Simulation summary

Q: What does LDA give for the (100) facet of AlBaSi2Zn (space group #119) (4.4 Å thin film)?
A: The average DOS within approximately ±0.2 eV of the Fermi level is 0.714 states/eV per atom.

Q: What does r2SCAN give for the (100) facet of CoGaGe (space group #129) (7.8 Å thin film)?
A: The average DOS within approximately ±0.2 eV of the Fermi level is 0.552 states/eV per atom and the largest on-site spin moment is 0.111 μB.

Task: estimate the LDA result for the (100) facet of B2Mo2Ta (space group #127) (12.1 Å thin film).
Answer: average DOS within approximately ±0.2 eV of the Fermi level 0.511 states/eV per atom

Task: estimate the HISS result for the (10-11) surface of Ta5Nb2Ni6 (space group R-3m) (4.2 Å film).
Answer: average DOS within approximately ±0.2 eV of the Fermi level 0.669 states/eV per atom

Q: What does HSEsol give for the (10-10) facet of AgIn2Sc3 (space group #164) (4.3 Å thin film)?
A: The average DOS within approximately ±0.2 eV of the Fermi level is 0.788 states/eV per atom.

Q: What does HSE06 give for the (010) facet of Ag5F6 (space group #12) (9.7 Å thin film)?
A: The average DOS within approximately ±0.2 eV of the Fermi level is 0.335 states/eV per atom.

Task: estimate the BEEF-vdW result for the (110) facet of CuGaIrPd (space group #216) (6.3 Å thin film).
Answer: average DOS within approximately ±0.2 eV of the Fermi level 0.787 states/eV per atom

Q: What does PBEsol give for the (100) facet of Au2Cu8Ge (space group #12) (12.6 Å thin film)?
A: The average DOS within approximately ±0.2 eV of the Fermi level is 0.354 states/eV per atom.

Task: estimate the r2SCAN result for the (010) facet of AgAl2SiSr (space group #44) (8.8 Å thin film).
Answer: average DOS within approximately ±0.2 eV of the Fermi level 0.308 states/eV per atom

Task: estimate the HSE12s result for the (10-10) facet of Al5Si (space group #189) (16.9 Å thin film).
Answer: average DOS within approximately ±0.2 eV of the Fermi level 0.371 states/eV per atom

Q: What does r2SCAN give for InSr3Zn (space group #63)?
A: The average DOS within approximately ±0.2 eV of the Fermi level is 0.588 states/eV per atom.

Task: estimate the PBEsol result for the (100) surface of SrNiSi3 (space group I4mm) (6.2 Å film) (remark: doubtful).
Answer: average DOS within approximately ±0.2 eV of the Fermi level 0.596 states/eV per atom